Computed values

B3LYP-D4/C-PCM predicts that the In(OH)<sub>2</sub>(H<sub>2</sub>O)-AsH<sub>2</sub> cluster (model of InAs) at the intermediate of its aqueous In-As bond cleavage by water (1 further explicit water, in pure water, hydrolysis; at this point: with the bond whole and no new group other than water on the metal) has a length of the In–As bond to the leaving group of 2.816 Å.